We ran PBEsol+SOC on Mn3Ni (No. 139) and found that its density of states within about 0.2 eV of the Fermi level is 0.888 states/eV per atom, its largest spin moment on one atom is 1.746 μB and its largest orbital moment on one atom, in size is 0.013 μB.